Simulation summary

orthorhombic YF$_{3}$(010) on top of cubic Cu(110); r2SCAN+rVV10 (remark: this method missed its lab check); out-of-plane static permittivity of the film's bulk crystal 8.93; bulk ε$_{∞}$ of the film material along the surface normal 2.59
P41212 SiO2(001) on Im-3m Ta(100); r2SCAN+rVV10 (remark: this method missed its lab check); out-of-plane static permittivity of the film's bulk crystal 3.85; bulk ε$_{∞}$ of the film material along the surface normal 2.24
tetragonal HfO$_{2}$(100) (distorted by relaxation) on top of cubic RuAl(110); r2SCAN+rVV10 (remark: this method missed its lab check); out-of-plane static permittivity of the film's bulk crystal 89.9; bulk ε$_{∞}$ of the film material along the surface normal 4.92
Pmc21 AlGaN2(010) on P63/mmc Ti(10-11), which rearranged; r2SCAN+rVV10 (remark: this method missed its lab check); out-of-plane static permittivity of the film's bulk crystal 8.62; bulk ε$_{∞}$ of the film material along the surface normal 4.74
Pca21 HfO2(210) on P4/mmm TiAl(101); r2SCAN+rVV10 (remark: this method missed its lab check); out-of-plane static permittivity of the film's bulk crystal 19.4; bulk ε$_{∞}$ of the film material along the surface normal 4.71
tetragonal MgF$_{2}$(100) on top of hexagonal WN(10-10), which rearranged; r2SCAN+rVV10 (remark: this method missed its lab check); out-of-plane static permittivity of the film's bulk crystal 5.29; bulk ε$_{∞}$ of the film material along the surface normal 1.96
cubic LaAlO$_{3}$(110) on top of cubic ZrN(100); r2SCAN+rVV10 (remark: this method missed its lab check); out-of-plane static permittivity of the film's bulk crystal 29.5; bulk ε$_{∞}$ of the film material along the surface normal 4.48
orthorhombic YAlO$_{3}$(110) on top of hexagonal Ru(0001); r2SCAN+rVV10 (remark: this method missed its lab check); out-of-plane static permittivity of the film's bulk crystal 16.0; bulk ε$_{∞}$ of the film material along the surface normal 3.86
tetragonal MgF$_{2}$(101) on top of cubic Fe(110); r2SCAN+rVV10 (remark: this method missed its lab check); out-of-plane static permittivity of the film's bulk crystal 4.72; bulk ε$_{∞}$ of the film material along the surface normal 1.98
trigonal Ca(OH)$_{2}$(0001) on top of tetragonal RuO$_{2}$(100); r2SCAN+rVV10 (remark: this method missed its lab check); out-of-plane static permittivity of the film's bulk crystal 4.34; bulk ε$_{∞}$ of the film material along the surface normal 2.49
tetragonal MgF$_{2}$(110) on top of cubic VN(100); r2SCAN+rVV10 (remark: this method missed its lab check); out-of-plane static permittivity of the film's bulk crystal 5.29; bulk ε$_{∞}$ of the film material along the surface normal 1.96
cubic MgAl$_{2}$O$_{4}$(100) on top of orthorhombic SrRuO$_{3}$(010); r2SCAN+rVV10 (remark: this method missed its lab check); out-of-plane static permittivity of the film's bulk crystal 7.88; bulk ε$_{∞}$ of the film material along the surface normal 2.94
cubic La$_{2}$Hf$_{2}$O$_{7}$(110) on top of cubic Pt(110); r2SCAN+rVV10 (remark: this method missed its lab check); out-of-plane static permittivity of the film's bulk crystal 24.9; bulk ε$_{∞}$ of the film material along the surface normal 4.33
cubic BaF$_{2}$(110) on top of cubic TiN(100); r2SCAN+rVV10 (remark: this method missed its lab check); out-of-plane static permittivity of the film's bulk crystal 7.33; bulk ε$_{∞}$ of the film material along the surface normal 2.30
Fm-3m BaF2(111) on Im-3m Mo(111); r2SCAN+rVV10 (remark: this method missed its lab check); out-of-plane static permittivity of the film's bulk crystal 7.33; bulk ε$_{∞}$ of the film material along the surface normal 2.30
P4/nmm LaOF(001) on Fm-3m Pt(100); r2SCAN+rVV10 (remark: this method missed its lab check); out-of-plane static permittivity of the film's bulk crystal 10.7; bulk ε$_{∞}$ of the film material along the surface normal 3.15
P-3m1 Ca(OH)2(0001) on Fm-3m TiN(100); r2SCAN+rVV10 (remark: this method missed its lab check); out-of-plane static permittivity of the film's bulk crystal 4.34; bulk ε$_{∞}$ of the film material along the surface normal 2.49
TiO$_{2}$(112) (I4$_{1}$/amd) on top of ML MoS$_{2}$; r2SCAN+rVV10 (remark: this method missed its lab check); out-of-plane static permittivity of the film's bulk crystal 50.9; bulk ε$_{∞}$ of the film material along the surface normal 6.07
orthorhombic SrHfO$_{3}$(001) on top of cubic NiAl(110); r2SCAN+rVV10 (remark: this method missed its lab check); out-of-plane static permittivity of the film's bulk crystal 25.9; bulk ε$_{∞}$ of the film material along the surface normal 4.13
tetragonal HfSiO$_{4}$(101) on top of phosphorene; r2SCAN+rVV10 (remark: this method missed its lab check); out-of-plane static permittivity of the film's bulk crystal 11.4; bulk ε$_{∞}$ of the film material along the surface normal 3.77
P42/mnm MgF2(100) on Im-3m Ta(100); r2SCAN+rVV10 (remark: this method missed its lab check); out-of-plane static permittivity of the film's bulk crystal 5.29; bulk ε$_{∞}$ of the film material along the surface normal 1.96
P41212 SiO2(101) on monolayer SnS2, which rearranged; r2SCAN+rVV10 (remark: this method missed its lab check); out-of-plane static permittivity of the film's bulk crystal 4.01; bulk ε$_{∞}$ of the film material along the surface normal 2.25
R-3c Ga2O3(0001) on Fm-3m Pt(111); r2SCAN+rVV10 (remark: this method missed its lab check); out-of-plane static permittivity of the film's bulk crystal 17.9; bulk ε$_{∞}$ of the film material along the surface normal 3.95
F-43m BN(110) on Pm-3m NiAl(110); r2SCAN+rVV10 (remark: this method missed its lab check); out-of-plane static permittivity of the film's bulk crystal 6.94; bulk ε$_{∞}$ of the film material along the surface normal 4.47
tetragonal ZrO$_{2}$(100) (distorted by relaxation) on top of cubic RuAl(110); r2SCAN+rVV10 (remark: this method missed its lab check); out-of-plane static permittivity of the film's bulk crystal 65.0; bulk ε$_{∞}$ of the film material along the surface normal 5.29
cubic HfO$_{2}$(111) on top of ML MoS$_{2}$; r2SCAN+rVV10 (remark: this method missed its lab check); out-of-plane static permittivity of the film's bulk crystal 31.9; bulk ε$_{∞}$ of the film material along the surface normal 4.93
trigonal Ca(OH)$_{2}$(0001) on top of cubic Pd(111); r2SCAN+rVV10 (remark: this method missed its lab check); out-of-plane static permittivity of the film's bulk crystal 4.34; bulk ε$_{∞}$ of the film material along the surface normal 2.49
cubic SrF$_{2}$(110) on top of ML WSe$_{2}$; r2SCAN+rVV10 (remark: this method missed its lab check); out-of-plane static permittivity of the film's bulk crystal 6.49; bulk ε$_{∞}$ of the film material along the surface normal 2.18
HfO$_{2}$(210) (Pca2$_{1}$) on top of hexagonal Ti(0001); r2SCAN+rVV10 (remark: this method missed its lab check); out-of-plane static permittivity of the film's bulk crystal 19.4; bulk ε$_{∞}$ of the film material along the surface normal 4.71
I41/amd TiO2(101) on P42/mnm RuO2(100); r2SCAN+rVV10 (remark: this method missed its lab check); out-of-plane static permittivity of the film's bulk crystal 54.2; bulk ε$_{∞}$ of the film material along the surface normal 6.12
cubic LaAlO$_{3}$(110) on top of cubic TiN(100); r2SCAN+rVV10 (remark: this method missed its lab check); out-of-plane static permittivity of the film's bulk crystal 29.5; bulk ε$_{∞}$ of the film material along the surface normal 4.48
monoclinic Al$_{2}$O$_{3}$(100) on top of cubic Au(100); r2SCAN+rVV10 (remark: this method missed its lab check); out-of-plane static permittivity of the film's bulk crystal 8.03; bulk ε$_{∞}$ of the film material along the surface normal 3.01